First-principles data

Crystal; Symmetry; System; Method; Result
Cu3Si4CO12F2; P-1; -; r2SCAN+U+rVV10; "ρ_calc 3.41 g cm⁻³; energy relative to competing phases 28 meV atom⁻¹"
NaCa2Nb4S14; P-1; no spin; DFT (r2SCAN); "ρ_calc 3.24 g cm⁻³; cohesive energy 4.62 eV atom⁻¹; DOS at E_F 0.546 per eV per atom"
PbMgCd4O2(OH)6F4; Pm; -; r2SCAN+rVV10; "ρ_calc 5.73 g cm⁻³; energy relative to competing phases 20 meV atom⁻¹; cohesive energy 3.78 eV atom⁻¹"
NbTeF2; Immm; -; r2SCAN+rVV10; "ρ_calc 5.28 g cm⁻³; energy relative to competing phases 68 meV atom⁻¹; cohesive energy 4.94 eV atom⁻¹"
Be2Co(BO3)2; R-3; -; r2SCAN+U+rVV10; "ρ_calc 3.26 g cm⁻³; energy relative to competing phases 96 meV atom⁻¹"
CaTiSe2; P2/c; -; DFT (r2SCAN); "ρ_calc 4.48 g cm⁻³; energy relative to competing phases 93 meV atom⁻¹; cohesive energy 4.67 eV atom⁻¹; DOS at E_F 0.20 per eV per atom"
MnRuO4; I4_1md; -; DFT (r2SCAN); "ρ_calc 6.16 g cm⁻³; energy relative to competing phases 4 meV atom⁻¹; cohesive energy 5.08 eV atom⁻¹"
Na14(Se3)(PO4)4; P1; -; DFT (r2SCAN); "ρ_calc 3.04 g cm⁻³; cohesive energy 4.34 eV atom⁻¹"
RePdP2; Pmc2_1; -; r2SCAN+rVV10; "ρ_calc 10.20 g cm⁻³; energy relative to competing phases 144 meV atom⁻¹; cohesive energy 5.21 eV atom⁻¹; DOS at E_F 0.49 per eV per atom"
PtGaSi2; I4/mmm; -; DFT (r2SCAN); "ρ_calc 7.69 g cm⁻³; energy relative to competing phases 304 meV atom⁻¹; cohesive energy 4.59 eV atom⁻¹; DOS at E_F 0.40 per eV per atom"
Li2AlNF2; P4/nmm; -; DFT (r2SCAN); "ρ_calc 3.18 g cm⁻³; cohesive energy 4.76 eV atom⁻¹"
K4Fe3AlO8; Cc; -; r2SCAN+U; "ρ_calc 3.32 g cm⁻³; energy relative to competing phases 42 meV atom⁻¹"
V4Mo7ReN16; Pmm2; -; DFT-PBEsol; "ρ_calc 7.70 g cm⁻³; energy relative to competing phases 69 meV atom⁻¹; DOS at E_F 0.33 per eV per atom"
LiV6O15; Cm; -; DFT (r2SCAN); "ρ_calc 3.55 g cm⁻³; cohesive energy 5.79 eV atom⁻¹; DOS at E_F 0.094 per eV per atom"
CaTaWC; P4/nmm; -; DFT (r2SCAN); "ρ_calc 10.18 g cm⁻³; energy relative to competing phases 350 meV atom⁻¹; cohesive energy 6.40 eV atom⁻¹; DOS at E_F 0.59 per eV per atom"
MnAlOsO6; P-42_1m; -; DFT (r2SCAN); "ρ_calc 7.02 g cm⁻³; energy relative to competing phases 13 meV atom⁻¹; cohesive energy 5.56 eV atom⁻¹"